First-principles data

When germanium telluride (space group P6₃mc, No. 186) is calculated with optB88-vdW, the relative energy (rocksalt phase = 0) is 142.1 meV atom⁻¹.